First-principles data

Q: What does PET-OMat-S+D3(BJ) (machine-learned potential) give for Hf_Ta in half-Heusler CoSnTa (1/8 substitution)?
A: The substitution energy is -0.8 eV.

Q: What does HSE06 give for Zr_La in LaNi2O4 (C2/c, no. 15) (1/4 substitution) (remark: doubtful: it includes the strain energy of another functional's geometry)?
A: The substitution energy is -1.4 eV.

Task: estimate the PBEsol result for Ag_Pt (site 2 of 3) in Pt3Sr (C2/m, no. 12) (1/27 substitution).
Answer: substitution energy 0.1 eV

Q: What does r2SCAN+SOC give for Ge_Ir in IrSn (P-3m1, no. 164) (1/18 substitution) (remark: doubtful: it includes the strain energy of another functional's geometry)?
A: The substitution energy is 0.7 eV.

Task: estimate the r2SCAN+D3(BJ)-ATM result for Si substituting for O in delafossite ScCuO2 (R-3m) (1 in 14).
Answer: substitution energy 7.6 eV

Q: What does PBEsol give for Pd_Cu (site 6 of 6) in Cu11Sb3 (Pm, no. 6) (1/22 substitution) (remark: doubtful)?
A: The substitution energy is -0.7 eV.

Q: What does PET-OMat-S (machine-learned potential) give for Au substituting for Pd (site 2 of 4) in YV2Pd9 (P4/mmm) (1 in 18)?
A: The substitution energy is 0.2 eV.

Q: What does PET-OMat-S (machine-learned potential) give for P_V in vanadium monoselenide (VSe) (P6_3/mmc, no. 194) (1/18 substitution) (remark: not the ground state)?
A: The substitution energy is 2.5 eV.